First-principles data

Within transition-state theory on optB88-vdW//r2SCAN+rVV10 (no better than guessing on published processes), the initial uptake of tricarbonyl(2,3-dimethylbutadiene)ruthenium after the inhibitor butanethiol (100 Pa; a layer with a one-molecule gap in each cell wherever it stays) on bare TiN(100) versus amorphous Si3N4 with 4.3 NH2 and 4.3 NH per nm² (precursor at 10 Pa) (remark: r2SCAN+rVV10 missed its lab check on sticking probabilities; first steps on ideal surfaces, not a film's selectivity; one patch of a glass that a learned potential made; the slab has a lower form; this approach missed its lab check on selectivity; uptake on TiN(100) is rough) is found to have a log₁₀(r(TiN(100))/r(Si3N4)), T = 350 °C of -13.9.